## C2H2I2 (P21/c, monoclinic)
r2SCAN+rVV10 results
electric field gradient V_zz at the I site: 106.67 10²¹ V/m²
asymmetry parameter of the electric field gradient at the iodine site: 0.11
highest ¹²⁷I nuclear quadrupole resonance (NQR) frequency: 531.0 MHz

## Mg2Pd4SnSi (R-3m)
r2SCAN results
E_f: -0.64 eV atom⁻¹

## bismuth sulfoiodide (P3m1, trigonal)
r2SCAN+rVV10 with independent particles and r2SCAN+rVV10's gap, where absorption reaches 1 per μm results
remark: by direct transitions alone, 0.11 eV above the indirect gap
optical absorption edge taken at α = 1 μm⁻¹: 2.24 eV

## cubic perovskite YRh3B
r2SCAN results
remark: the magnetic order is undecided
largest atom-resolved magnetic moment: 0.19 Bohr magnetons
magnetic polarization J: 0.09 T
absolute value of the spin polarization at E_F: 3 %
energetic preference for ferromagnetism over the lowest-lying alternative ordering: 2 meV per magnetic atom